Calculated properties

Crystal, Symmetry, Case, Theory, Result
TaCaO2N, "Pmc2_1, No. 26", -, HSE06, "smallest vertical energy difference, up to 5 eV, between the electron band and the next band near the conduction band edge in HSE06 0.16 eV"
In3AsTe3, "Cm, No. 8", carriers: both, HSE06, "smallest vertical energy difference, up to 5 eV, between the electron band and the next band near the conduction band edge in HSE06 0.92 eV; smallest principal hole effective mass (HSE06) 0.16 m_e; m_h* in the heaviest direction (HSE06) 3.00 m_e; assured valence-band density of states effective mass at the HSE06 level 0.48 m_e; hole Fermi surface complexity factor (HSE06) 1.5; assured hole Fermi surface complexity factor (HSE06) 1.5"
AgNO3, "R3m, No. 160", -, HSE06, "smallest vertical energy difference, up to 5 eV, between the electron band and the next band near the conduction band edge in HSE06 2.85 eV"
scheelite-type MoSrO4, -, -, HSE06, "smallest vertical energy difference, up to 5 eV, between the electron band and the next band near the conduction band edge in HSE06 0.14 eV"